DFT results

Crystal & Symmetry & System & Method & Electron affinity [eV] \\
\hline
P2 Se3 & P2_1/c & ultrathin sheet, thickness of 3 layers & PBE+D3(BJ) & 3.72 \\
karrooite (MgTi2O5) & - & (0 0 1) face, 5.1 Å thick & DFT-LDA & 3.72 \\
Al1 As4 Ga4 Sb1 (0 1 0) & Cm & 6.1 Å thick & r2SCAN+rVV10 & 4.87 \\
Cu3 In2 O6 Sc1 (0 1 0) & C2/m & 4.9 Å thick & GGA-PBEsol & 3.87 \\